Simulation summary

At the DFT-PBEsol level, LaRhTl<sub>4</sub>Si<sub>2</sub> (space group P4/mmm) shows a formation energy from the elements of -0.08 eV atom⁻¹.
At the hybrid DFT (HSE06) level, Y3InS6 (space group Cmc21) (-0.75% uniaxial strain along [100]) shows a distance from S to its farthest first-shell neighbor of 2.912 angstrom and a ⟨ε<sub>⊥</sub>⟩ of 0.175 %.
According to PET-OMat-S (machine-learned potential), Cs<sub>2</sub>TlCl<sub>5</sub> (space group I4mm) has a lowest ω<sub>opt</sub>(Γ) (< 0 if imaginary) of 12.12 cm-1.
At the DFT-PBEsol level, Pb<sub>2</sub>Cd<sub>2</sub>SnS<sub>5</sub> (space group I4mm) (biaxial ε<sub>∥</sub> = +1%, (110) plane) shows an E(ε) − E(0) of 1.777 meV per atom and a mean in-plane stress (negative in compression) of 1.330 GPa.
According to HSE12, Pt8Cu (space group I4/mmm) has a DOS near E<sub>F</sub> (about ±0.2 eV) of 0.589 states/eV per atom.
According to DFT (r2SCAN), Pd<sub>4</sub>Mg<sub>3</sub>Al (space group P4/mmm) (P4/mmm site ordering, fraction of unlike pairs = 33%) has a density of 7.134 g/cm3 and a mean NN distance of 2.669 angstrom.
According to DFT (r2SCAN), Mg<sub>2</sub>Ge<sub>2</sub>P<sub>3</sub>As (space group Pm) (-1% uniaxial strain parallel to [001]) has an E(ε) − E(0) of 0.564 meV per atom and a uniaxial stress (tension positive) of -0.779 GPa.
According to DFT (r2SCAN), Hf<sub>5</sub>Cr (space group Cmmm) (in the Ti<sub>5</sub>Cr lattice) has a mean NN distance of 2.630 angstrom and an average Hf-site bond length (first coordination sphere) of 2.925 angstrom.